low-density non-crystalline InGaZnO<sub>4</sub> (mass density 5.53 g/cm³), O atom (neighbours Ga at 1.83 Å (which has 4 O), Zn at 1.91 Å (4 O), In at 2.13 Å (5 O); 3.3 Å from the defect) at an O vacancy holding one H (charge -1; as H on metal; the missing O was bonded to 1 Ga and 2 Zn; nearest metals Ga at 1.6 Å, Zn at 2.4 Å, Zn at 2.8 Å, Zn at 3.3 Å and Ga at 3.3 Å) by DFT-r2SCAN (remark: such values missed their lab check; a learned potential made the glass; metals trap two of the electrons, and in HSE06 such forms are almost never as stable as charge +1) → electric quadrupole coupling constant C_Q of the O-17 nucleus 3.57 MHz, asymmetry parameter η of the electric field gradient tensor 0.80